Simulation summary

| Formula | System | Functional | Remark | Result |
|---|---|---|---|---|
| surface decomposition of CH3OH* to CH2OH* + H* on the Si termination of tetragonal-phase WSi2(112) | - | r²SCAN+rVV10//rev-vdW-DF2 | the same calculation in rev-vdW-DF2 missed its lab check | transition-state energy relative to the adsorbed reactant 1.67 eV; Ea,app (from the gas-phase reactant) 0.80 eV |
| wurtzite ZnO(0001) film sandwiched between N-terminated TaN(111) electrodes under short-circuit conditions | MFM stack with abrupt interfaces, single-domain FE of 8 cation layers, rock-salt-phase TaN strained to the FE lattice | RPBE on r²SCAN+rVV10 geometries | the same calculation in HSE06 missed its lab check; an electrode reconstructed; sensitive to the k-mesh; carriers spilled into the film in r2SCAN+rVV10, so barriers and fields reflect a pinned band edge, not the interface | φBn at the interface where P points from the electrode into the film -0.94 eV; EC − EF at the interface that the polarisation points towards -0.30 eV; EF − EV at the interface that the polarisation points away from 1.86 eV; Φp (P pointing toward the interface) 1.21 eV |
| [Ag(NO3)(H2O)3] species in an aqueous medium | distorted tetrahedral, singlet, ligand bound by 1 O; ligand, in any protonation state: nitrate | ωB97M-V/SMD//B3LYP-D4 with no outer waters | - | highest occupied orbital eigenvalue εH -9.850 eV; lowest unoccupied molecular orbital (LUMO) energy (state may be diffuse) 0.309 eV; implicit-solvent free energy of solvation -146.2 kJ/mol; dipole moment μ 17.10 D |
| Hf-substitutional Y in freestanding ML 1T-HfS2 | - | rev-vdW-DF2 | - | favored charge state with the Fermi energy at the gap centre -1 e |